According to vdW-DF2, a neutral C-site vacancy (next to 3 Nb and 1 Si) in NbTi2Si2C5 (P3m1) (periodic cell with 30 atoms) has a mean density of states in a window of roughly ±0.4 eV centred on EF of 0.341 states/eV per atom.
At the HSE06 hybrid DFT level, a neutral Zr-site vacancy (site 1 of 2) in ordered Zr0.75Ti0.25N (I4/mmm) (periodic cell with 32 atoms) shows a mean density of states in a window of roughly ±0.4 eV centred on EF of 0.270 states/eV per atom.
At the r2SCAN+SOC level, a neutral Rh-site vacancy (12-fold site) in ZrRh5P (P4/mmm) (periodic cell with 28 atoms) shows a mean density of states in a window of roughly ±0.4 eV centred on EF of 0.754 states/eV per atom.
According to HSE06 hybrid DFT, La8As3PSe4 (R-3m) has a mean density of states in a window of roughly ±0.4 eV centred on EF of 0.341 states/eV per atom.
According to OFR2, Sc replacing Zr (site 2 of 3) in Zr2S3 (R-3) (on 1 of 16 sublattice sites) has a mean density of states in a window of roughly ±0.4 eV centred on EF of 0.435 states/eV per atom.
According to GGA-PBEsol, a neutral Pt-site vacancy in La2Ir2Pt2P3 (I-4m2) (periodic cell with 36 atoms) (remark: doubtful: it relaxed to a cell whose proportions differ from the given one's by over 8%) has a mean density of states in a window of roughly ±0.4 eV centred on EF of 0.357 states/eV per atom.
According to HSE06 hybrid DFT, W replacing Ti (site 1 of 2) in Ti2NbMo3N6 (R3) (on 1 of 8 sublattice sites) has a mean density of states in a window of roughly ±0.4 eV centred on EF of 0.286 states/eV per atom.
At the GGA-PBEsol level, ordered Ta0.5Nb1.5MnIn (I4/mmm) shows a mean density of states in a window of roughly ±0.4 eV centred on EF of 0.736 states/eV per atom and a formation energy referenced to the P4/mmm phases of Nb2MnIn and Ta2MnIn of -0.740 meV atom⁻¹.
At the HSE06 hybrid DFT level, Ru substituting for Ir in IrSb (P63/mmc) (1 in 24) shows a mean density of states in a window of roughly ±0.4 eV centred on EF of 0.371 states/eV per atom.
According to GGA-PBEsol, Ca2Rh3NiGa4 (P-4m2) has a mean density of states in a window of roughly ±0.4 eV centred on EF of 0.395 states/eV per atom.
At the HSE06 hybrid DFT level, Y3CuAl3 (P-1) shows a mean density of states in a window of roughly ±0.4 eV centred on EF of 0.569 states/eV per atom.
According to SOGGA, a neutral Zr-site vacancy in ZrRh2Cu (P4/mmm) (periodic cell with 32 atoms) has a mean density of states in a window of roughly ±0.4 eV centred on EF of 0.989 states/eV per atom.
According to r2SCAN meta-GGA, Rh substituting for Co in CoCuO3 (R-3) (1 in 8) has a mean density of states in a window of roughly ±0.4 eV centred on EF of 0.412 states/eV per atom, a DOS spin polarization near EF of -47.01 % and a maximum atom-resolved spin moment of 0.836 μB.
At the DFT-LDA level, Ni5Ga6 (C2/m) shows a mean density of states in a window of roughly ±0.4 eV centred on EF of 0.423 states/eV per atom.
At the rVV10 level, NbReS4 (P-1) shows a mean density of states in a window of roughly ±0.4 eV centred on EF of 0.379 states/eV per atom.
At the v2-sregTM level, Au replacing Ag (site 1 of 5) in Ag12AlSn3 (P4/mmm) (4.17% Au substitution) shows a mean density of states in a window of roughly ±0.4 eV centred on EF of 0.301 states/eV per atom.
At the HSE06 hybrid DFT level, Fe substituting for Co in U2Co2Al (P4/mbm) (1 in 12) shows a mean density of states in a window of roughly ±0.4 eV centred on EF of 0.799 states/eV per atom.
At the r2SCAN+SOC level, a neutral F interstitial in GaB2As2Sb (Cm) (30-atom cell) (remark: doubtful: the average over energy may be far from the value at the Fermi level itself, and can even change the other way) shows a mean density of states in a window of roughly ±0.4 eV centred on EF of 0.078 states/eV per atom.
At the GGA-PBEsol level, Mg replacing Zn (site 2 of 3) in Y2AgZn4Al3 (C222) (on 1 of 12 sublattice sites) (remark: doubtful) shows a mean density of states in a window of roughly ±0.4 eV centred on EF of 0.398 states/eV per atom.
According to DFT-LDA, a neutral Zn-site vacancy in Mg6ZnAl (P-6m2) (periodic cell with 48 atoms) has a mean density of states in a window of roughly ±0.4 eV centred on EF of 0.372 states/eV per atom.
According to GGA-PBEsol, CaFe6Ge6 (P6/mmm) (remark: doubtful) has a mean density of states in a window of roughly ±0.4 eV centred on EF of 0.740 states/eV per atom and a maximum atom-resolved spin moment of 1.573 μB.
According to GGA-PBEsol, Sb substituting for Ta in AlB2-type TaB2 (P6/mmm) (12.5% Sb) has a mean density of states in a window of roughly ±0.4 eV centred on EF of 0.324 states/eV per atom.
According to r2SCAN+rVV10, Co replacing Zr in AlB2-type zirconium boride (P6/mmm) (on 1 of 8 sublattice sites) has a mean density of states in a window of roughly ±0.4 eV centred on EF of 0.168 states/eV per atom, a DOS spin polarization near EF of -17.93 %, a net spin magnetization integrated over the cell of 2.735 μB and a maximum atom-resolved spin moment of 2.138 μB.
At the optB88-vdW level, LaIr2Al3 (P6/mmm) shows a mean density of states in a window of roughly ±0.4 eV centred on EF of 0.586 states/eV per atom.